First-principles data

crystal & symmetry & case & method & remark & result \\
\hline
Al8 Mo3 & C2/m, monoclinic & Al-on-Mo antisite defect, Wyckoff site of multiplicity 2 (2/m), cell setting with β = 101° & RPBE + dilute-defect thermodynamics with r²SCAN vibrations & not checked against measurements & log10 of the equilibrium concentration per lattice site at 400 °C (stoichiometric crystal) -20.3; log10 of the equilibrium concentration per lattice site at 400 °C (0.2 at.% excess Al) -10.6; log10 of the equilibrium concentration per lattice site at 400 °C (0.2 at.% excess Mo) -29.0 \\
single Cu adatom on N-covered Ru(0001) (θ_N = 0.25 ML) & - & - & DFT-PBEsol & the same calculation in r2SCAN+rVV10 missed its lab check on metal adatoms; the added element's arrangement is assumed & adsorption energy from the free atom (negative if bound) -3.185 eV \\
the reaction SiH3N(C(CH3)(NCH3))(CH3)* → SiH2N(C(CH3)(NCH3))(CH3)* + H* on Ir(111) & - & - & harmonic transition-state theory on rev-vdW-DF2 & this method missed its lab check on barriers; it probably has a faster way to split; no saddle, as the path falls straight to the products; a reactant or product has no intact minimum; further bonds break past the saddle & log10 of the backward rate constant in s⁻¹ (300 °C, per site at unit coverages) 11.8 \\
WC(50-52) twin GB (WC prototype) & - & - & RPBE & not checked against measurements & grain boundary energy 3.276 J/m² \\
gaseous HfF4(CO) & - & name: carbonyltetrafluorohafnium & ωB97M-V without VV10//ωB97X-D3(BJ) & not checked against measurements & mean static electronic polarizability 7.05 Å³ \\
Be1 Cu1 & Pm-3m, cubic & r2SCAN-optimized geometry & r²SCAN + Boltzmann transport with a constant relaxation time & this method missed its lab check on Hall coefficients for a constant mean free path & ordinary weak-field Hall coefficient at 295 K (negative if electron-like) 0.317 ×10⁻¹⁰ m³/C \\
aluminium antimonide (AlSb) & F-43m, cubic & As incorporated on the Al sublattice, BTE-RTA at 300 K, neutral defect density of 1e20 cm^-3 & HSE06 (partly with r²SCAN force constants) + T-matrix and Boltzmann transport & the same calculation in r2SCAN missed its lab check; from a small supercell, whose images affect the defect strongly & phonon frequency (below which 50% of the heat is carried) 2.2 THz; phonon mean free path (below which 50% of the heat is carried) 140 nm \\
alpha-quartz silicon(IV) oxide & P3$_2$21, trigonal & C interstitial, global-minimum configuration found for each charge state & DFT-HSE06 & not checked against measurements & lowest principal value of the elastic dipole (positive if it expands the crystal) (charge -2, Fermi level at the valence band top) -9.0 eV; middle principal value of the elastic dipole (positive if it expands the crystal) (charge -2, Fermi level at the valence band top) 3.6 eV; highest principal value of the elastic dipole (positive if it expands the crystal) (charge -2, Fermi level at the valence band top) 6.3 eV \\
inward diffusion of H at the Ni-terminated δ-Ni2Si(100) surface & - & axes b < a < c, 1.9 H atoms/nm², from its most stable site on the surface to that up to 2.15 Å deep & r²SCAN+rVV10 on rescaled rev-vdW-DF2 geometries & not checked against measurements & overall barrier (without zero-point energy) 1.11 eV \\
SiBCN (amorphous, 8 at% H, model formula Si$_{28}$B$_{24}$N$_{54}$C$_8$H$_{10}$) & - & reaction B-N + NH3 → B-NH2 + H-N of one molecule with one B-N bond, at a representative 1.58 Å B–N bond, attacked B coordinated by 3 N, leaving N by 3 B and 1 Si at 103°, 106° and 136° to the bond & PBE0-D3(BJ) on r²SCAN+rVV10 geometries & the same calculation in r2SCAN+rVV10 missed its lab check on reaction energies; the glass is a bond-switching model; other bonds change too; this glass's gap and easiest reactions may be those of defects & reaction energy (from the free gas and the empty glass, negative if favourable) 0.16 eV \\
diamond cubic elemental silicon & - & substitutional Co, charge 0, spin 1/2, about C3v symmetry, nucleus: Si with 4 Si at 2.36 to 2.38 Å, 5.92 Å from the atom with the most spin, mean of 6 alike & DD-PBE0 on HSE06 geometries & not fully relaxed; may be spin-contaminated & net spin on the atom (in its Voronoi cell) -0.008 electrons \\
β-Si$_3$N$_4$(0001) with 6.0 NH$_2$/nm² and 6.0 NH/nm² & - & band of the C-H stretch of CH3 bonded to N (mixed with the symmetric C-H stretch of CH2 bonded to C and N; the 4th highest in wavenumber of 4 such; 2 modes per cell) at the reacting site after the step N-H* + Hf(NEtMe)4 → N-Hf(NEtMe)3* + HNEtMe, A$_{cell}$ = 1.5 nm² & r²SCAN+rVV10 & the product may have lower forms & mean length of the stretching bonds 1.105 Å; Cartesian force constant between the bond's two atoms (along the bond) 26.3 eV/Å²; share of the named motion in the band 77 % \\
single gas-phase pair of neutral Fe and La atoms & - & lowest-energy electronic solution found, head-on encounter, energy as E$_{CM}$ & scalar-relativistic LDA & not checked against measurements & distance of closest approach (at 1 eV) 1.522 Å; distance of closest approach (at 3 eV) 1.485 Å; distance of closest approach (at 10 eV) 1.393 Å; distance of closest approach (at 30 eV) 1.248 Å; distance of closest approach (at 100 eV) 1.043 Å; distance of closest approach (at 300 eV) 0.844 Å \\
amorphous HfO$_2$/amorphous Al$_2$O$_3$ heterostructure & - & Hf atom (bonded to 8 O at 2.03 to 2.76 Å; 2.3 Å into the amorphous HfO2 from the interface) in a stack & r²SCAN ΔSCF on HSE06 geometries & atoms' shifts narrowly missed their lab check; one small model of the interface; the frozen core made Hf's shifts 21% too large in test molecules & core-level Hf 4f binding-energy shift (relative to the mean line inside the amorphous HfO2) 0.41 eV \\
gaseous ZnMe(CF3) & - & name: methyl(trifluoromethyl)zinc & CCSD(T)//ωB97X-D3(BJ) & - & vertical ionization energy 10.55 eV \\
low-density a-InGaZnO$_4$ (ρ = 5.53 g/cm³) & - & Zn atom (bonded to 4 O at 1.93 to 2.00 Å), pristine structure from quench run 1 & LAK on r²SCAN geometries & such values missed their lab check; a learned potential made the glass & quadrupole coupling C_Q of ⁶⁷Zn -15.9 MHz \\
Mo(NMe2)4 adsorbed on bare Co(0001) & - & coverage 0.68 per nm², intact & vdW-DF2 & - & shortest bond from adsorbate Mo to surface Co 2.74 Å \\
wurtzite-structure AlN containing 25 at.% calcium and 25 at.% hafnium relative to total cations & - & unstressed, disorder represented by a single Al$_{24}$Ca$_{12}$Hf$_{12}$N$_{48}$ quasirandom cell & DFT (LDA) & not checked against measurements & lattice constant a 3.396 Å; lattice constant c 5.053 Å \\
gas-phase reaction CuCp + H2O → Cu(OH) + CpH & - & - & CCSD(T)//PBE0-D3(BJ) & not checked against measurements; a large T1 diagnostic & reaction enthalpy at 298 K 90.7 kJ/mol \\
Si$_3$Ge (space group P-4m2) in which As replaces 3.12% of the Ge atoms (3.8×10²⁰ cm⁻³) & - & neutral dopants arranged periodically in an ordered alloy, fixed undoped r2SCAN cell, without spin-orbit interaction & TASK on r²SCAN geometries & not checked against measurements & dopant scattering potential for electrons (rms matrix element times cell volume, between states 0.57 Å⁻¹ apart and 0.21 eV from the band edge) 41 eV Å³ \\
4H-SiC & P63mc & interstitial B, net spin 0 μB at charge +1 and 1 μB at charge 0, in a metastable form at charge +1 & HISS & one charge is never the lowest (negative U); such values missed their lab check & vertical emission energy if radiative (electron capture at charge +1) 0.93 eV; vertical photoionization energy (electron release from charge 0) 1.96 eV; vertical emission energy if radiative (hole capture at charge 0) 1.73 eV; vertical photoionization energy (hole release from charge +1) 2.75 eV \\
amorphous ternary oxide containing indium and zinc in a mole ratio of 1 to 1 & - & O atom (bonded to 1 In and 3 Zn; 3.22 Å from the defect) at an O vacancy holding two H (charge +2; as one H on metal and a hydroxyl; the missing O was bonded to 4 In; nearest metals In at 1.9 Å, In at 2.2 Å, In at 2.3 Å, In at 2.3 Å and Zn at 3.5 Å) & DFT-r2SCAN & not checked against measurements; a learned potential made the glass; without the cell's charged background, about 0.2 eV higher per unit of positive charge; with the core hole its sign may differ & initial-state O 1s binding-energy shift (relative to its element's mean in the defect-free film) 0.06 eV; initial-state O 1s binding-energy shift (relative to the same atom without the defect) 0.09 eV \\
cleavage of fluorine from surface-bound SiH$_2$F$_2$, with SiH$_2$F and F both staying adsorbed, on NiSi$_2$(111) terminated by silicon & - & - & r²SCAN+rVV10//rev-vdW-DF2 & not checked against measurements & reaction energy (each species adsorbed separately) -0.72 eV \\
Ru2 Si1 & Pnma, orthorhombic & no grain boundaries, completely diffuse surface scattering, orientation average & r²SCAN + SOC + a Boltzmann size-effect model & not checked against measurements; its bulk resistivity comes from a calculation that missed its lab check & thin-film resistivity at 295 K (5 nm thick) 63.3 μΩ cm; thin-film resistivity at 295 K (10 nm thick) 55.4 μΩ cm; thin-film resistivity at 295 K (20 nm thick) 51.6 μΩ cm; thin-film resistivity at 295 K (50 nm thick) 49.5 μΩ cm \\
wurtzite Al0.75Sc0.25N with Mg on 2.08% of the cation sites and Si on 2.08% of the cation sites & - & stress-free, one quasi-random Al34Sc12SiMgN48 cell & DFT-HSE06 & this method missed its lab check & calculated band gap (counting any defect levels) 4.80 eV \\
amorphous multicomponent oxide with In, Ga and Zn cations in a mole ratio of 1:3:6 & - & Zn atom (neighbours O at 1.95, 2.04, 2.10 and 2.28 Å; nearest metal Zn at 2.78 Å; 1.68 Å from the defect) at an O vacancy (charge +1; the missing O was bonded to 1 Ga and 3 Zn; nearest metals Zn at 1.7 Å, Zn at 1.7 Å, Zn at 2.5 Å, Ga at 2.8 Å and Zn at 3.1 Å) & DFT-r2SCAN & not checked against measurements; a learned potential made the glass; the isotropic part lacks core polarization; this form is never the stable one in HSE06 & isotropic ⁶⁷Zn hyperfine coupling 209 MHz; principal ⁶⁷Zn hyperfine value (smallest in size) 200 MHz; principal ⁶⁷Zn hyperfine value (middle in size) 203 MHz; principal ⁶⁷Zn hyperfine value (largest in size) 225 MHz \\
amorphous MoO$_3$ slab with a surface OH density of 4.1 per nm², modeling the native oxide on molybdenum & - & reaction Ru(dmpd)2 → Ru(dmpd)* + dmpd* (Ru(dmpd)2 = bis(2,4-dimethylpentadienyl)ruthenium), slab cell with a surface area of 1.46 nm² & optB88-vdW//r²SCAN+rVV10 & not checked against measurements; one patch of a glass that a learned potential made & reaction energy (from the separated reactants to the adsorbed products, with the surface annealed) -0.33 eV \\
polar orthorhombic (Pca21) HfO$_2$ with Nd on 12.5% of the cation sites and compensating vacancies on 3.12% of the O sites & - & cell and ions relaxed to zero stress, single Hf$_{28}$Nd$_4$O$_{62}$ SQS cell, single-domain state, 1 along the long axis, 3 along P measured from the fluorite phase & r²SCAN+rVV10 & not checked against measurements; the polar phase is strongly distorted & piezoelectric constant e33 -0.39 C/m²; piezoelectric constant e31 -0.18 C/m²; piezoelectric constant e32 -0.54 C/m²; piezoelectric constant e15 0.24 C/m²; piezoelectric constant e24 0.65 C/m² \\
gaseous NC4H8⁻ & - & singlet, anion of: the neutral radical of the pyrrolidino ligand & ωB97X-D3(BJ) & - & shortest C-H bond length 1.104 Å; longest C-H bond length 1.140 Å; shortest C-C bond length 1.547 Å; longest C-C bond length 1.565 Å; C-N bond length 1.426 Å \\
loss of one Br atom from adsorbed SiBr$_3$Cl to the surface, forming SiBr$_2$Cl* and Br*, on Si-terminated WSi$_2$(112) in the tetragonal phase & - & - & rev-vdW-DF2 & not checked against measurements & reaction energy (each species adsorbed separately) -1.65 eV \\
interstitial O in amorphous In-Ga oxide (In:Ga = 1:1) & - & at a site where it rests at charge 0 as a peroxide ion, with O bonded to Ga at 1.96 Å, Ga at 2.01 Å, and O bonded to Ga at 1.89 Å & HISS & a learned potential made the glass; not checked against measurements, and a related check on crystals missed; one site in one model & transition level below conduction band (0/-2) 1.32 eV; transition level above valence band (0/-2) 2.22 eV \\
Co replacing Ni at a (110) twin boundary in NiSi (MnP-type) & - & 1.47 solute atoms/nm² & r²SCAN + Landauer transport & this method missed its lab check on pure metals' clean boundaries; the solute hardly binds there; the solute's site lies off the boundary plane; may not be converged & specific resistance added to the clean boundary's -0.020 fΩ m²; specific resistance 1.15 fΩ m²; mean electron reflection probability 41.1 %; Landauer conductance per area 0.3566 ×10¹⁵ S/m² \\